Computed values

crystal; symmetry; case; method; remark; result
clean, 2×1-reconstructed (001) face of silicon; -; band of the Si-H stretch of SiH2 bonded to Cl and Ge (2 modes per cell) at the reacting site after the step SiH3Cl(g) → SiH2Cl* + H* (at the two atoms of one dimer (bare Si and bare Ge)), 2.4 nm² per periodic cell; DFT (PBEsol); the product may have lower forms; harmonic wavenumber (intensity-weighted mean) 2161 cm-1
pristine ruthenium (0001) substrate; -; "C atom (bonded to 2 H, O and C; one of 3 alike) of intact adsorbed (3-aminopropyl)triethoxysilane, surface concentration Γ = 0.63 nm⁻²"; RPBE ΔSCF on r2SCAN+rVV10 geometries; its lab check passed, but had no case like this; core-level C 1s binding energy (from the Fermi level, calibrated to one measured line) 286.53 eV
monoclinic HfO2; P21/c; S on O's site next to S on O's site, charge +1, spin 1/2, on the O site with 3 Hf at a mean 2.08 Å and the O site with 3 Hf at a mean 2.08 Å, about C1 symmetry, nucleus: Hf with 6 O at 2.04 to 2.26 Å and 1 S at 2.60 Å, 2.6 Å from the atom with the most spin; HSE06 hybrid DFT; "this charge is never the stable one; the isotropic part lacks core polarization"; "principal ¹⁷⁷Hf hyperfine value (smallest in size) -6.40 MHz; principal ¹⁷⁷Hf hyperfine value (middle in size) -6.45 MHz; principal ¹⁷⁷Hf hyperfine value (largest in size) -7.35 MHz"
Mo((CH3)3CN)2Cl2 adsorbed on Mo(110) precovered with 5.7 CH3 per nm²; -; slab cell with a surface area of 1.75 nm²; r2SCAN+rVV10//rev-vdW-DF2; "the same calculation in rev-vdW-DF2 missed its lab check on clean surfaces; a ligand has nearly left the adsorbed molecule; an adsorbed state may be short-lived; it may split as it lands"; change in adsorption energy from the clean surface (positive if weaker) 3.19 eV